DFT results

With PET-MAD-S 1.6 (machine-learned potential), we obtain for MgInGaTe2S2 (P1) a K0 of 33 GPa.
With DFT (PBEsol), we obtain for Sr2CaMgO4 (#65) a K0 of 99 GPa.
With r2SCAN meta-GGA, we obtain for Nb3Se (#223) a K0 of 167 GPa.
Calculations on Nb2MoPt (P4/mmm) with DFT (PBEsol) yield a K0 of 236 GPa.
Calculations on CaSrSb2As2 (#6) with MACE-MPA-0 (machine-learned potential) yield a K0 of 36 GPa.
Calculations on Pt2B (#123) with HSE06 hybrid DFT yield a K0 of 280 GPa.
Calculations on Ru2CuAl (#123) with DFT-LDA yield a K0 of 246 GPa.
Calculations on Mg2ZnSTe2 (#44) with DFT (PBEsol) yield a K0 of 46 GPa.
Calculations on CaLa2Cu (#99) with DFT (PBEsol) yield a K0 of 30 GPa.
Calculations on VRh2Ir (#40) with PET-OMat-S (machine-learned potential) yield a K0 of 267 GPa.
Calculations on ordered Mg0.75Zn0.25Pt (#139) with DFT (PBEsol) yield a K0 of 151 GPa.
Calculations on Zr4InB2S (P-6m2) with DFT (PBEsol) yield a K0 of 122 GPa.
With MACE-MPA-0 (machine-learned potential), we obtain for Mn5Ga (#65) (remark: doubtful: it relaxed to a cell whose proportions differ from the given one's by over 8%) a K0 of 160 GPa.
Calculations on Mg4TeS2Se (#25) with PET-OMAD-S (machine-learned potential) yield a K0 of 47 GPa.
With r2SCAN meta-GGA, we obtain for CdIn2GeSb3As (#8) a K0 of 48 GPa.
With DFT (PBEsol), we obtain for CsRbK2S2 (#99) a K0 of 18 GPa.